| crystal | symmetry | theory | wavenumber of the lowest-lying optical phonon at the Brillouin zone centre (negative if imaginary) [cm-1] |
|---|---|---|---|
| Cd4ZnSeTe4 | I-4m2 | HSE | 31.71 |
| AlGaPt<sub>2</sub>Zr<sub>2</sub> | P-6m2, #187 | GGA-PBEsol | 63.63 |
| AlNi<sub>2</sub>Y<sub>2</sub> | Immm, #71 | SevenNet-l3i5 (machine-learned potential) | 106.8 |
| InSc<sub>2</sub>YN<sub>4</sub> | Pmmm, #47 | PET-OMat-S (machine-learned potential) | 112.2 |